Computed values

transition-state theory on rev-vdW-DF2//r2SCAN+rVV10 run on amorphous SiO2 surface bearing 4.1 OH groups per nm², reaction [C4H12NSi]* + Ru(dmbd)(CO)3 → [C4H12NSi]Ru(dmbd)(CO)2* + CO (Ru(dmbd)(CO)3 = tricarbonyl(2,3-dimethylbutadiene)ruthenium) at a full inhibitor layer of bis(dimethylamino)dimethylsilane (bound by SiMe2(NMe2)2 + H* → SiC4H12N* + C2H7N; 2.1 per nm²), in-plane cell area 1.45 nm², pressure of the gas 10 Pa (remark: not checked against measurements; an unconfirmed saddle; one patch of a glass that a learned potential made; the slab has a lower form; with estimated vibrations) finished: log10 of the net rate per site in s⁻¹, ignoring competing reactions (150 °C) = -18.2, log10 of the net rate per site in s⁻¹, ignoring competing reactions (250 °C) = -15.4, log10 of the net rate per site in s⁻¹, ignoring competing reactions (350 °C) = -13.5